Calculated properties

Within PBE+rVV10L, a two-dimensional structure of Ti3SnS8 [P-3m1] (1L) (remark: doubtful) is found to have an electronic density of states near the Fermi level (within about 0.2 eV) of 0.077 states/eV per atom.

Within DFT (PBEsol), LaPd2Zn [P63/mmc] is found to have a lattice parameter along the a axis of 4.401 Å, a lattice constant c of 9.392 Å, a calculated density of 8.792 g/cc, a mean nearest-neighbour distance of 2.723 Å and a closest atom–atom distance of 2.627 Å.